- w-AsB: HSEsol E_form -0.12 eV/atom
- AsSiTa in P4/nmm, tetragonal: r2SCAN+rVV10 E_form -0.57 eV/atom
- CsCuO (cesium copper oxide) in Pnma, orthorhombic: r2SCAN+U E_form -1.14 eV/atom
- KHgI3 (potassium mercury iodide) in Pna21, orthorhombic: r2SCAN+rVV10 E_form -0.88 eV/atom
- ScTe in Fm-3m: r2SCAN+rVV10 E_form -1.29 eV/atom
- Ba4ZnGaN4 (barium zinc gallium nitride) in P-1, triclinic: optB86b-vdW E_form -0.63 eV/atom
- OF2 in Imm2: rev-vdW-DF2 E_form -0.04 eV/atom
- FeCo2Si6 (iron cobalt silicide) in P-3m1, trigonal: r2SCAN E_form -0.29 eV/atom
- BCuPt3S5 in P2221, orthorhombic: r2SCAN E_form -0.49 eV/atom
- intermetallic Ce4PdGa12 in Im-3m, cubic: r2SCAN E_form -0.64 eV/atom
- Ba4ZrN4 in P-1: r2SCAN E_form -1.01 eV/atom
- Cs2MgMo4O16Ti in P-1, triclinic: r2SCAN E_form -2.43 eV/atom